DFT results

HfCl4/β-Si3N4(0001) with 6.0 Cl nm⁻² and 6.0 NH nm⁻², molecularly adsorbed at 0.67 per nm² by ωB97M-V//r2SCAN+rVV10 (remark: not checked against measurements) → adsorption energy (negative if bound) -0.38 eV
O2 adsorbed on Ir(111) precovered with 1.9 (EtCp) per nm², 1.61 nm² cell by r2SCAN+rVV10//rev-vdW-DF2 (remark: the same calculation in rev-vdW-DF2 missed its lab check on clean surfaces) → adsorption energy E_ads (negative = bound) -1.65 eV
4-methylamino-3-penten-2-one adsorbed on hydroxylated α-Al2O3(0001), with 15.3 bridging OH per nm², molecularly adsorbed at 0.73 per nm² by rev-vdW-DF2//r2SCAN+rVV10 (remark: not checked against measurements) → adsorption energy (negative if bound) -0.89 eV
surface-bound SiBr2I2 on (10-11)-oriented hexagonal MoSi2 with silicon termination by r2SCAN+rVV10//rev-vdW-DF2 (remark: the same calculation in rev-vdW-DF2 missed its lab check) → adsorption energy E_ads (negative = bound) -0.69 eV, reaction energy of formation from gaseous HBr, SiH4, HI and H2 -3.62 eV
pyrrole adsorbed on hydroxylated monoclinic HfO2(-111), with 2.3 terminal OH and 2.3 bridging OH per nm², molecularly adsorbed at 0.76 per nm² by r2SCAN+rVV10 (remark: not checked against measurements) → adsorption energy (negative if bound) -1.09 eV
CH3CH(CH3)NC(CH3)NC(CH3)CH3_ads on copper (111) by RPBE//rev-vdW-DF2 (remark: the same calculation in rev-vdW-DF2 missed its lab check) → adsorption energy E_ads (negative = bound) 1.11 eV, energy of formation from CH4(g), NH3(g) and H2(g) 10.42 eV
Ti(NMe2)4 adsorbed on bare MgO(100), coverage 0.71 per nm², intact by HSE06-D3//r2SCAN+rVV10 (remark: not checked against measurements) → adsorption energy (negative if bound) -1.65 eV
Zr(NMe2)4 adsorbed on bare Co(0001), molecularly adsorbed at 0.68 per nm² by rev-vdW-DF2 (remark: the same calculation in r2SCAN+rVV10 missed its lab check) → adsorption energy (negative if bound) -2.34 eV